| Crystal | Symmetry | Case | Method | Volume [Å³/atom] |
|---|---|---|---|---|
| HfIr2B2 | Fddd, orthorhombic | - | DFT (r2SCAN) | 13.6 |
| AcRhSi | P4/nmm, tetragonal | - | r²SCAN+rVV10 | 24.4 |
| Li2PdI6 | P-31m, trigonal | - | r²SCAN+rVV10 | 32.3 |
| Ag3Cu3Au2S4 | R-3m, rhombohedral | - | r²SCANh | 20.0 |
| Ag2Th2O5 | C2/m, monoclinic | - | r²SCAN+rVV10 | 18.2 |
| Sr2TaMoO6 | I4/m | - | r²SCAN+rVV10 | 12.9 |
| Sr2AsF | Pmmn | - | DFT (r2SCAN) | 26.8 |
| RbLiHgCl4 | I-4, tetragonal | - | HSEsol | 30.0 |
| FeCo2P | I-4, tetragonal | - | DFT (r2SCAN) | 11.0 |
| LaHf3N4 | P4/nmm, tetragonal | spin polarization neglected | DFT (r2SCAN) | 14.7 |
| Cs2BrCl | Cmmm | - | DFT (PBE) | 83.8 |
| Rb2TlInH4 | Amm2, orthorhombic | - | DFT (r2SCAN) | 24.0 |